DFT results

| formula | space group | method | remark | result |
|---|---|---|---|---|
| Na2ZnSnSSe3 | Cm | PBEsol | - | arithmetic mean of the Voigt and Reuss shear moduli 10.95 GPa; Young's modulus E in the Hill approximation 29.66 GPa; Voigt-Reuss-Hill Poisson ratio ν_VRH 0.354; polycrystalline longitudinal sound velocity 3.406 km s⁻¹; polycrystalline transverse sound velocity 1.620 km s⁻¹ |
| Cr2ZrTi2CO4 | Imm2 | MS-PBEl | doubtful: it includes the strain energy of another functional's geometry | ΔE_f -1.60 eV atom⁻¹ |